Calculated properties

| Compound | Space group | Functional | Average electron effective mass [m₀] |
|---|---|---|---|
| K3Ac3PaS8 | #166 | r2SCAN+rVV10 | 1.80 |